Q: What does TASK on r2SCAN geometries give for oxygen-doped SiGe (F-43m) with a dopant concentration of 7.3×10²⁰ atoms/cm³ (3.12% of the germanium replaced) (ordered alloy, periodic array of neutral dopants, at the undoped r2SCAN lattice, site symmetry mm2, no spin-orbit coupling) (remark: not checked against measurements)?
A: The computed average position of the impurity-derived gap band with respect to the valence band top is 0.62 eV, the computed onset of the in-gap impurity band (VBM set to zero) is 0.40 eV, the computed upper limit of the impurity-induced band of gap states above the valence band maximum (VBM) is 0.91 eV, the occupied fraction of the impurity-derived gap states is 0.0 %, the weight of the in-gap impurity states on the O site is 2 % and the weight of the in-gap impurity band on the neighbors of O is 43 %.